Q: What does r2SCAN meta-GGA give for PtCu (space group P6̄m2)?
A: The density of states at the Fermi energy is 0.39 per eV per atom.

Task: estimate the r2SCAN shifted to the HSE06 gap result for Y4Ti3O12 (space group P-1).
Answer: long-wavelength index of refraction 2.05, electronic contribution to the dielectric constant 4.20, index of refraction at 589 nm 2.10, long-wavelength refractive-index anisotropy 0.088, birefringence Δn at 589 nm 0.098 and Abbe value 32